transition-state theory on rev-vdW-DF2//r²SCAN+rVV10 gives the reaction AlMe3 → C3H8Al* + H* (by C-H scission; AlMe3 = trimethylaluminium) on clean Ru(0001) (1.01 nm² cell, gas at 10 Pa) (remark: this method missed its lab check on sticking probabilities; a lower path may exist; with estimated vibrations) an Arrhenius activation energy referenced to the adsorbed state at 250 °C of 0.44 eV, a log10 of the rate constant from the adsorbed state in s⁻¹ at 250 °C of 9.6 and a log10 of the reaction probability per surface collision at 250 °C of 0.0. HSE06 on r²SCAN geometries gives an O atom (neighbours Ga at 1.85 Å (which has 4 O), Zn at 2.05 Å (4 O), Zn at 2.07 Å (5 O), In at 2.23 Å (6 O); 2.41 Å from the defect) at interstitial H (charge 0; as H on metal; nearest metals Zn at 1.7 Å, Ga at 2.0 Å, Zn at 2.3 Å, Ga at 2.5 Å and Ga at 3.4 Å) in amorphous In-Ga-Zn-O (In:Ga:Zn = 1:1:2) (remark: a learned potential made the glass; the structure isn't a minimum in HSE06; this form is never the stable one in HSE06) an isotropic component of the ¹⁷O hyperfine tensor of -30.9 MHz, a principal ¹⁷O hyperfine coupling constant of smallest magnitude of -15.3 MHz, a principal ¹⁷O hyperfine coupling constant of intermediate magnitude of -15.5 MHz and an oxygen-17 principal hyperfine parameter A of largest magnitude of -62.0 MHz.